Computed values

formula & case & theory & remark & result \\
\hline
InGaZnO$_4$ (amorphous, quench rate = 270 K/ps) & O atom (neighbours Ga at 1.99 Å (which has 5 O), In at 2.06 Å (4 O), In at 2.07 Å (5 O); 3.16 Å from the defect) at an O vacancy (charge 0; the missing O was bonded to 2 In, 1 Ga and 1 Zn; nearest metals Zn at 1.8 Å, In at 1.9 Å, In at 2.7 Å, Ga at 3.3 Å and Ga at 3.5 Å), broadened by 1 eV, energy scale aligned to the experimental peak of ZnO & r2SCAN with half a core hole & such values missed their lab check; a learned potential made the glass; includes a lasting rearrangement of the glass & oxygen K-edge XAS onset (0.25 Mb cross-section threshold) 531.25 eV; center of mass of the O K-edge XAS spectrum between 528 and 548 eV 538.56 eV; X-ray absorption peak energy E$_p$ (O K edge, 1st of 3 peaks) 533.1 eV; photon energy of O K-edge absorption peak 2 of 3 534.9 eV; O K-edge XANES peak position (peak 3 of 3) 540.2 eV \\
amorphous oxide with a metal composition of In:Ga:Zn = 1:1:2 & O atom (neighbours Zn at 1.88 Å (which has 4 O), Zn at 2.04 Å (4 O), In at 2.12 Å (6 O), Zn at 2.14 Å (5 O)), no defects, quench #6, broadening = 1 eV, energy calibrated to expt. ZnO peak & LAK with a full core hole on r2SCAN geometries & such values missed their lab check; a learned potential made the glass & oxygen K-edge XAS onset (0.25 Mb cross-section threshold) 531.88 eV; center of mass of the O K-edge XAS spectrum between 528 and 548 eV 538.32 eV; X-ray absorption peak energy E$_p$ (O K edge, 1st of 4 peaks) 534.0 eV; photon energy of O K-edge absorption peak 2 of 4 535.6 eV; O K-edge XANES peak position (peak 3 of 4) 537.8 eV; energy position of peak 4 of 4 in the O K-edge X-ray absorption near-edge structure 544.8 eV \\